Computed values

We ran DFT-HSE06 on interstitial Ru in cubic Sc2O3 in Ia-3 (remark: a lower state may be missing; this method missed its lab check on levels) and found that its zero-phonon line for hole capture in charge state +1 is 4.05 eV, its E_rel (h⁺ capture at q = +1) is 1.42 eV, its mean phonon energy Eph for capture of a hole by the +1 charge state is 66 meV, its S (Huang–Rhys, lower bound) for h⁺ capture at q = +1 is 21.6, its classical barrier for nonradiative hole capture in charge state +1 is 1.22 eV and its luminescence peak if a centre of charge +1 captures a hole radiatively is 2.63 eV.

We ran r2SCAN with HSE06 band edges + a polaron self-interaction correction on barium incorporated on the aluminum sublattice in yttrium aluminum nitride (YAl₃N₄) in Cm, no. 8 (atomically ordered alloy, substitution at the 2a Wyckoff site, 4 neighbouring N atoms, average site–N distance 1.96 Å) (remark: this method missed its lab check on levels) and found that its ZPL (e⁻ capture at q = 0) is 3.02 eV, its structural relaxation energy after a defect of charge 0 captures an electron is 0.68 eV, its mean energy of the phonons coupled to electron capture by a center of charge 0 is 63 meV, its lower bound on the HR factor for electron capture at charge 0 is 10.7, its classical barrier height Eb for radiationless electron capture at defect charge 0 is 2.01 eV and its emission FWHM at 300 K for electron capture in charge state 0 is 0.53 eV.